First-principles data

B-Ta₂O₅, copper at an interstitial site; r²SCAN with HSE06 band edges (remark: further charges may be stable); unpaired electron number in the q = +3 state: 2; unpaired electron number in the q = +2 state: 1; unpaired electron number in the q = +1 state: 0.00